DFT results

With scalar-relativistic r2SCAN, we obtain for the phosphorus–manganese neutral-atom pair in isolation (different orbitals for different spins, lowest state found) a spin-squared expectation value ⟨S²⟩ at 1.1 Å of 2.01, a spin-squared expectation value ⟨S²⟩ at 1.2 Å of 2.01, a spin-squared expectation value ⟨S²⟩ at 1.3 Å of 6.03, a spin-squared expectation value ⟨S²⟩ at 1.4 Å of 2.08, a spin-squared expectation value ⟨S²⟩ at 1.5 Å of 6.08 and a spin-squared expectation value ⟨S²⟩ at 1.6 Å of 6.14.

Calculations on the sodium–nickel neutral-atom pair in isolation (different orbitals for different spins, lowest state found) with scalar-relativistic r2SCAN yield a spin-squared expectation value ⟨S²⟩ at 0.45 Å of 0.76, a spin-squared expectation value ⟨S²⟩ at 0.5 Å of 0.76, a spin-squared expectation value ⟨S²⟩ at 0.6 Å of 0.76, a spin-squared expectation value ⟨S²⟩ at 0.7 Å of 0.76, a spin-squared expectation value ⟨S²⟩ at 0.8 Å of 0.75 and a spin-squared expectation value ⟨S²⟩ at 0.9 Å of 0.75.

Calculations on the boron–indium neutral-atom pair in isolation (different orbitals for different spins, lowest state found) with scalar-relativistic r2SCAN yield a spin-squared expectation value ⟨S²⟩ at 0.125 Å of 0.00, a spin-squared expectation value ⟨S²⟩ at 0.15 Å of 0.00, a spin-squared expectation value ⟨S²⟩ at 0.2 Å of 2.01, a spin-squared expectation value ⟨S²⟩ at 0.25 Å of 2.01, a spin-squared expectation value ⟨S²⟩ at 0.3 Å of 2.01 and a spin-squared expectation value ⟨S²⟩ at 0.35 Å of 2.01.

Calculations on the rubidium–gold neutral-atom pair in isolation (different orbitals for different spins, lowest state found) with scalar-relativistic r2SCAN yield a spin-squared expectation value ⟨S²⟩ at 0.8 Å of 0.00, a spin-squared expectation value ⟨S²⟩ at 0.9 Å of 0.00, a spin-squared expectation value ⟨S²⟩ at 1 Å of 0.00, a spin-squared expectation value ⟨S²⟩ at 1.1 Å of 0.00, a spin-squared expectation value ⟨S²⟩ at 1.2 Å of 0.00 and a spin-squared expectation value ⟨S²⟩ at 1.3 Å of 0.00.

With scalar-relativistic r2SCAN, we obtain for the arsenic–iridium neutral-atom pair in isolation (different orbitals for different spins, lowest state found) a spin-squared expectation value ⟨S²⟩ at 1.4 Å of 0.00, a spin-squared expectation value ⟨S²⟩ at 1.5 Å of 0.00, a spin-squared expectation value ⟨S²⟩ at 1.6 Å of 0.00, a spin-squared expectation value ⟨S²⟩ at 1.8 Å of 0.00 and a spin-squared expectation value ⟨S²⟩ at 2 Å of 0.00.

With scalar-relativistic r2SCAN, we obtain for the rubidium–tin neutral-atom pair in isolation (different orbitals for different spins, lowest state found) a spin-squared expectation value ⟨S²⟩ at 1.3 Å of 0.76, a spin-squared expectation value ⟨S²⟩ at 1.4 Å of 0.76, a spin-squared expectation value ⟨S²⟩ at 1.5 Å of 0.76, a spin-squared expectation value ⟨S²⟩ at 1.6 Å of 0.76, a spin-squared expectation value ⟨S²⟩ at 1.8 Å of 0.76 and a spin-squared expectation value ⟨S²⟩ at 2 Å of 0.76.

Calculations on the iodine–tungsten neutral-atom pair in isolation (different orbitals for different spins, lowest state found) with scalar-relativistic r2SCAN yield a spin-squared expectation value ⟨S²⟩ at 0.9 Å of 0.76, a spin-squared expectation value ⟨S²⟩ at 1 Å of 0.76, a spin-squared expectation value ⟨S²⟩ at 1.1 Å of 0.76, a spin-squared expectation value ⟨S²⟩ at 1.2 Å of 0.77, a spin-squared expectation value ⟨S²⟩ at 1.3 Å of 0.75 and a spin-squared expectation value ⟨S²⟩ at 1.4 Å of 0.76.

Calculations on the palladium–tellurium neutral-atom pair in isolation (different orbitals for different spins, lowest state found) with scalar-relativistic r2SCAN yield a spin-squared expectation value ⟨S²⟩ at 0.8 Å of 0.00, a spin-squared expectation value ⟨S²⟩ at 0.9 Å of 0.00, a spin-squared expectation value ⟨S²⟩ at 1 Å of 0.00, a spin-squared expectation value ⟨S²⟩ at 1.1 Å of 0.00, a spin-squared expectation value ⟨S²⟩ at 1.2 Å of 0.00 and a spin-squared expectation value ⟨S²⟩ at 1.3 Å of 2.01.

With scalar-relativistic r2SCAN, we obtain for an isolated pair of neutral Ti and Cd atoms (lowest electronic state found, spin-unrestricted) a spin-squared expectation value ⟨S²⟩ at 0.7 Å of 6.02, a spin-squared expectation value ⟨S²⟩ at 0.8 Å of 6.03, a spin-squared expectation value ⟨S²⟩ at 0.9 Å of 6.03, a spin-squared expectation value ⟨S²⟩ at 1 Å of 6.03, a spin-squared expectation value ⟨S²⟩ at 1.1 Å of 6.03 and a spin-squared expectation value ⟨S²⟩ at 1.2 Å of 6.03.

Calculations on an isolated neutral As–As atom pair (different orbitals for different spins, lowest state found) with scalar-relativistic r2SCAN yield a spin-squared expectation value ⟨S²⟩ at 2 Å of 0.00.

With scalar-relativistic r2SCAN, we obtain for the silicon–silver neutral-atom pair in isolation (different orbitals for different spins, lowest state found) a spin-squared expectation value ⟨S²⟩ at 1.8 Å of 0.76, a spin-squared expectation value ⟨S²⟩ at 2 Å of 0.76 and a spin-squared expectation value ⟨S²⟩ at 2.2 Å of 0.76.

Calculations on the lithium–scandium neutral-atom pair in isolation (different orbitals for different spins, lowest state found) with scalar-relativistic r2SCAN yield a spin-squared expectation value ⟨S²⟩ at 1.3 Å of 2.08, a spin-squared expectation value ⟨S²⟩ at 1.4 Å of 2.10, a spin-squared expectation value ⟨S²⟩ at 1.5 Å of 2.12, a spin-squared expectation value ⟨S²⟩ at 1.6 Å of 2.14, a spin-squared expectation value ⟨S²⟩ at 1.8 Å of 2.19 and a spin-squared expectation value ⟨S²⟩ at 2 Å of 2.23.

Calculations on the beryllium–fluorine neutral-atom pair in isolation (different orbitals for different spins, lowest state found) with scalar-relativistic r2SCAN yield a spin-squared expectation value ⟨S²⟩ at 0.25 Å of 0.75, a spin-squared expectation value ⟨S²⟩ at 0.3 Å of 0.75, a spin-squared expectation value ⟨S²⟩ at 0.35 Å of 0.75, a spin-squared expectation value ⟨S²⟩ at 0.4 Å of 0.75, a spin-squared expectation value ⟨S²⟩ at 0.45 Å of 0.75 and a spin-squared expectation value ⟨S²⟩ at 0.5 Å of 0.75.

With scalar-relativistic r2SCAN, we obtain for the potassium–technetium neutral-atom pair in isolation (different orbitals for different spins, lowest state found) a spin-squared expectation value ⟨S²⟩ at 2 Å of 6.04, a spin-squared expectation value ⟨S²⟩ at 2.2 Å of 6.09, a spin-squared expectation value ⟨S²⟩ at 2.4 Å of 6.14 and a spin-squared expectation value ⟨S²⟩ at 2.6 Å of 6.15.

Calculations on an isolated pair of neutral Xe and Hg atoms (lowest electronic state found, spin-unrestricted) with scalar-relativistic r2SCAN yield a spin-squared expectation value ⟨S²⟩ at 0.9 Å of 0.05, a spin-squared expectation value ⟨S²⟩ at 1 Å of 0.00, a spin-squared expectation value ⟨S²⟩ at 1.1 Å of 0.00, a spin-squared expectation value ⟨S²⟩ at 1.2 Å of 0.00, a spin-squared expectation value ⟨S²⟩ at 1.3 Å of 0.00 and a spin-squared expectation value ⟨S²⟩ at 1.4 Å of 0.00.

Calculations on the helium–silver neutral-atom pair in isolation (different orbitals for different spins, lowest state found) with scalar-relativistic r2SCAN yield a spin-squared expectation value ⟨S²⟩ at 0.3 Å of 0.76, a spin-squared expectation value ⟨S²⟩ at 0.35 Å of 0.76, a spin-squared expectation value ⟨S²⟩ at 0.4 Å of 0.76, a spin-squared expectation value ⟨S²⟩ at 0.45 Å of 0.76, a spin-squared expectation value ⟨S²⟩ at 0.5 Å of 0.76 and a spin-squared expectation value ⟨S²⟩ at 0.6 Å of 0.75.